Calculated properties

We ran r2SCAN+rVV10 on the reaction [C4H7O2]* + HfCl4 → Cl* + [C4H7O2]HfCl3* at a full inhibitor layer of butanoic acid (bound by nPrCOOH → C4H7O2* + ½ H2; 6.1 per nm²), less one molecule per cell, on bare Cu(111) (1.48 nm² cell) (remark: not checked against measurements) and found that its reaction energy with the products still adsorbed, referenced to the separated reactants is -1.71 eV. We ran ωB97M-V//r2SCAN+rVV10 on the reaction O-H* + acetone → O-(acetone·H)* on a-HfO2 slab with 6.7 surface OH per nm² (1.19 nm² surface unit cell) (remark: not checked against measurements; includes a surface proton's move; one patch of a glass that a learned potential made) and found that its reaction energy with the products still adsorbed, referenced to the separated reactants is -0.47 eV. We ran rev-vdW-DF2//r2SCAN+rVV10 on the reaction C7H18NSi* + H2 → SiMe3(NEt2) + H* at a full inhibitor layer of (diethylamino)trimethylsilane (bound by SiMe3(NEt2) → SiC7H18N* + ½ H2; 1.9 per nm²) on Ru(0001) (clean surface) (1.57 nm² surface unit cell) (remark: r2SCAN+rVV10 missed its lab check on layers' densities and losses) and found that its reaction energy with the products still adsorbed, referenced to the separated reactants is -0.36 eV. We ran rev-vdW-DF2//r2SCAN+rVV10 on the reaction [C4H7O]* + Mo(CO)6 → [C4H7O]Mo(CO)5* + CO at a full inhibitor layer of butanal (bound by butanal → C4H7O* + ½ H2; 5.6 per nm²) on clean TiN(100) surface (1.78 nm² surface unit cell) (remark: not checked against measurements) and found that its reaction energy with the products still adsorbed, referenced to the separated reactants is 2.05 eV. When the reaction WCl4* + H2 → WHCl3* + HCl on amorphous SiO2 with 4.1 OH nm⁻² after the reaction O-H* + WCl5 → O-WCl4* + HCl (1.45 nm² surface unit cell) is calculated with HSE06-D3(BJ)//r2SCAN+rVV10 (remark: not checked against measurements; one patch of a glass that a learned potential made; the precursor's own reaction is doubtful; the slab has a lower form), the reaction energy with the products still adsorbed, referenced to the separated reactants is 0.72 eV, the E(separated products) − E(separated reactants) is 1.12 eV and the desorption energy of the gaseous by-product is 0.40 eV. We ran optB88-vdW//r2SCAN+rVV10 on the reaction MoF6 → MoF4* + F* + F* at a full inhibitor layer of butanethiol (bound by BuSH → C4H9S* + ½ H2; 5.9 per nm²), less one molecule per cell, on Mo(110) (clean surface) (1.54 nm² surface unit cell) (remark: not checked against measurements; the inhibitors move aside, over an unknown barrier) and found that its reaction energy with the products still adsorbed, referenced to the separated reactants is -3.31 eV. When the reaction [C2H3O2]* + MoO2Cl2 → Cl* + [C2H3O2]MoO2Cl* at a full inhibitor layer of acetic acid (bound by AcOH → C2H3O2* + ½ H2; 5.2 per nm²) on distorted cubic TaN(100), bare (1.54 nm² surface unit cell) is calculated with rev-vdW-DF2//r2SCAN+rVV10 (remark: not checked against measurements; in the adsorbed product the ligand only bridges to the surface; its electronic state is in doubt; the ideal slab's distortion is peculiar to this cell), the reaction energy with the products still adsorbed, referenced to the separated reactants is -0.40 eV. We ran optB88-vdW//r2SCAN+rVV10 on the reaction AlMe3 → C3H8Al* + H* (by C-H scission; AlMe3 = trimethylaluminium) at a full inhibitor layer of butanethiol (bound by BuSH → C4H9S* + ½ H2; 6.1 per nm²), less one molecule per cell, on W(110) (clean surface) (1.48 nm² surface unit cell) (remark: not checked against measurements; other bonds change too; the inhibitors move aside, over an unknown barrier; the reference layer relaxed to a lower form) and found that its reaction energy with the products still adsorbed, referenced to the separated reactants is -1.05 eV.